First-principles data

formula & symmetry & case & functional & calculated largest spacing between adjacent energy levels near the Fermi level [eV] & calculated E_LUMO − E_HOMO [eV] \\
\hline
GaAl5As4Sb2 & P3m1 & neutral Sb-on-As antisite (site 3 of 4), 48-atom cell & HSE06 hybrid DFT & 0.626 & 0.626 \\
RbScTe₂ & P6₃/mmc, hexagonal & neutral Rb self-interstitial, cell size N_atoms = 32 & r2SCAN meta-GGA & 1.264 & 0.000 \\